DFT results

Within TM, Al6PAs3Sb2 (P-4m2) (remark: doubtful) is found to have an electron effective mass m* of 0.24 m₀. Within optB88-vdW, La₂Au₂S₅O (P1, triclinic) is found to have an electron effective mass m* of 0.67 m₀. MgCd4ZnTe6 (P3m1) was studied in TASK, where its electron effective mass m* equals 0.17 m₀. Within DFT (r2SCAN), ordered In₀.₈Al₀.₂N (R3m, rhombohedral) is found to have an electron effective mass m* of 0.05 m₀. SrLaNaSSe₂ (Cmcm, orthorhombic) was studied in vdW-DF-C09, where its electron effective mass m* equals 0.57 m₀. Within vdW-DF3-opt1, Rb₂NbO₃F (I4mm, tetragonal) (remark: doubtful) is found to have an electron effective mass m* of 0.43 m₀. BaTeF6 (Fm-3m) was studied in DFT (r2SCAN) (remark: doubtful: two programs disagree under PBEsol), where its electron effective mass m* equals 1.36 m₀. PbZn3SSe3 (Cm) was studied in TASK, where its electron effective mass m* equals 0.29 m₀. Within DFT (r2SCAN), ordered Cs₀.₂K₀.₄Rb₀.₄F (C2/m, monoclinic) is found to have an electron effective mass m* of 0.48 m₀. Within DFT (PBEsol), CdMg4S2Se3 (R3m) is found to have an electron effective mass m* of 0.20 m₀. Zr₃Se₂SH₃Cl₃ (Cm, monoclinic) was studied in MVS (remark: doubtful), where its electron effective mass m* equals 1.00 m₀. Within optPBE-vdW, CaTlSCl (R3m, rhombohedral) is found to have an electron effective mass m* of 1.25 m₀.